Calculated properties

When a Si vacancy near the interface of SiO2 on relaxed Si0.5Ge0.5(001) (0.8 Å into the Si0.5Ge0.5 from interface 2, at a site bonded to 1 Ge + 2 O + 1 Si) is calculated with TASK (remark: one site in one model; one charge is only metastable; includes a wider rearrangement of the stack; the same calculation in HSE06 missed its lab check), the thermodynamic charge-state transition energy (+2/+1) from the valence band top of Si$_{0.5}$Ge$_{0.5}$ is -0.47 eV and the thermodynamic charge-state transition energy (+1/0) from the valence band top of Si$_{0.5}$Ge$_{0.5}$ is -0.31 eV.
We ran HSE06 on V_Ge near the interface of HfO$_2$ over SiO$_2$ on Si$_{0.5}$Ge$_{0.5}$(001) biaxially strained to Si (Si$_{0.5}$Ge$_{0.5}$ side of interface 1 (upper (001) face, against SiO$_2$), 1.7 Å deep, coordinated by 4 Si) (remark: one site in one model; includes a wider rearrangement of the stack; this method missed its lab check) and found that its thermodynamic charge-state transition energy (0/-1) from the valence band top of Si$_{0.5}$Ge$_{0.5}$ is 0.24 eV, its E$_c$ − E(0/-1), Si$_{0.5}$Ge$_{0.5}$ is 0.50 eV, its Fermi level above the amorphous SiO$_2$ VBM at which charge states 0 and -1 have equal formation energy is 4.73 eV, its (0/-1) charge transition level below the CBM of amorphous SiO$_2$ is 2.74 eV, its Fermi level above the amorphous HfO$_2$ VBM at which charge states 0 and -1 have equal formation energy is 3.95 eV and its (0/-1) charge transition level below the CBM of amorphous HfO$_2$ is 1.60 eV.